When electron transport in SnCsSe<sub>3</sub> [P-1, #2] is calculated with HSE06 with spin–orbit coupling, the maximum PF/τ at 300 K is 5.0 ×10¹⁰ W/(m K² s), the maximum PF/τ at 600 K is 16 ×10¹⁰ W/(m K² s) and the maximum PF/τ at 900 K is 27 ×10¹⁰ W/(m K² s).
When electron transport in YS<sub>2</sub> [C2/m, #12] is calculated with HSE06 with spin–orbit coupling, the peak relaxation-time-normalized power factor at 300 K with S at least 100 μV K⁻¹ in absolute value is 3.9 ×10¹⁰ W/(m K² s).
When p-type carriers in Au<sub>2</sub>MgF<sub>8</sub> [P2<sub>1</sub>/c, #14] is calculated with r²SCAN with spin–orbit coupling (remark: The holes are so heavy that they may hop rather than move in bands, which the calculation assumes), the maximum PF/τ at 300 K is 17 ×10¹⁰ W/(m K² s), the maximum PF/τ at 600 K is 20 ×10¹⁰ W/(m K² s) and the maximum PF/τ at 900 K is 19 ×10¹⁰ W/(m K² s).
When electron transport in Cd<sub>3</sub>MgO<sub>4</sub> [Cmmm, #65] is calculated with HSE06 with spin–orbit coupling, the maximum PF/τ at 300 K is 1.9 ×10¹⁰ W/(m K² s), the maximum PF/τ at 600 K is 5.2 ×10¹⁰ W/(m K² s) and the maximum PF/τ at 900 K is 9.4 ×10¹⁰ W/(m K² s).
When holes in YAlS3 [Pnma] is calculated with HSE06 with spin–orbit coupling, the peak relaxation-time-normalized power factor at 300 K with S at least 100 μV K⁻¹ in absolute value is 5.7 ×10¹⁰ W/(m K² s).
We ran HSE06 with spin–orbit coupling on electron transport in Hg<sub>4</sub>TeSe<sub>2</sub>S [I-42m, #121] and found that its maximum PF/τ at 300 K is 0.67 ×10¹⁰ W/(m K² s), its maximum PF/τ at 600 K is 2.0 ×10¹⁰ W/(m K² s) and its maximum PF/τ at 900 K is 3.9 ×10¹⁰ W/(m K² s).
We ran HSE06 with spin–orbit coupling on p-type carriers in SnHgAg<sub>2</sub>SeS<sub>3</sub> [Cm, #8] and found that its maximum PF/τ at 300 K is 15 ×10¹⁰ W/(m K² s), its maximum PF/τ at 600 K is 42 ×10¹⁰ W/(m K² s) and its maximum PF/τ at 900 K is 65 ×10¹⁰ W/(m K² s).
We ran HSE06 with spin–orbit coupling on electrons in Pb2Se5 [P1] and found that its maximum PF/τ at 300 K is 20 ×10¹⁰ W/(m K² s), its maximum PF/τ at 600 K is 47 ×10¹⁰ W/(m K² s) and its maximum PF/τ at 900 K is 67 ×10¹⁰ W/(m K² s).
When electron transport in GaInZnSe<sub>3</sub>S [P1, #1] is calculated with r²SCAN with spin–orbit coupling, the peak relaxation-time-normalized power factor at 900 K with S at least 100 μV K⁻¹ in absolute value is 8.8 ×10¹⁰ W/(m K² s).
When p-type carriers in CrHgO<sub>4</sub> [Cmcm, #63] is calculated with r²SCAN with spin–orbit coupling, the maximum PF/τ at 300 K is 14 ×10¹⁰ W/(m K² s), the maximum PF/τ at 600 K is 33 ×10¹⁰ W/(m K² s) and the maximum PF/τ at 900 K is 44 ×10¹⁰ W/(m K² s).
We ran HSE06 with spin–orbit coupling on p-type carriers in orthorhombic HfCaO<sub>3</sub> and found that its maximum PF/τ at 300 K is 11 ×10¹⁰ W/(m K² s), its maximum PF/τ at 600 K is 22 ×10¹⁰ W/(m K² s) and its maximum PF/τ at 900 K is 28 ×10¹⁰ W/(m K² s).
When electron transport in Ti<sub>3</sub>PdSr<sub>4</sub>O<sub>12</sub> [P-1, #2] is calculated with HSE06 with spin–orbit coupling, the peak relaxation-time-normalized power factor at 600 K with S at least 100 μV K⁻¹ in absolute value is 15 ×10¹⁰ W/(m K² s) and the peak relaxation-time-normalized power factor at 900 K with S at least 100 μV K⁻¹ in absolute value is 33 ×10¹⁰ W/(m K² s).
When electron transport in TeOF<sub>2</sub> [P2<sub>1</sub>, #4] is calculated with HSE06 with spin–orbit coupling, the maximum PF/τ at 300 K is 5.8 ×10¹⁰ W/(m K² s), the maximum PF/τ at 600 K is 13 ×10¹⁰ W/(m K² s) and the maximum PF/τ at 900 K is 18 ×10¹⁰ W/(m K² s).
When electron transport in CrMgO<sub>4</sub> [C2/m, #12] is calculated with HSE06 with spin–orbit coupling (remark: The electrons are so heavy that they may hop rather than move in bands, which the calculation assumes), the maximum PF/τ at 300 K is 9.4 ×10¹⁰ W/(m K² s), the maximum PF/τ at 600 K is 11 ×10¹⁰ W/(m K² s) and the maximum PF/τ at 900 K is 11 ×10¹⁰ W/(m K² s).
When p-type carriers in Ag<sub>6</sub>SbAsS<sub>6</sub> [R3, #146] is calculated with HSE06 with spin–orbit coupling, the maximum PF/τ at 300 K is 3.3 ×10¹⁰ W/(m K² s), the maximum PF/τ at 600 K is 8.9 ×10¹⁰ W/(m K² s) and the maximum PF/τ at 900 K is 16 ×10¹⁰ W/(m K² s).
When p-type carriers in InBi<sub>2</sub>YO<sub>6</sub> [P2<sub>1</sub>/c, #14] is calculated with HSE06 with spin–orbit coupling, the maximum PF/τ at 300 K is 18 ×10¹⁰ W/(m K² s), the maximum PF/τ at 600 K is 27 ×10¹⁰ W/(m K² s) and the maximum PF/τ at 900 K is 28 ×10¹⁰ W/(m K² s).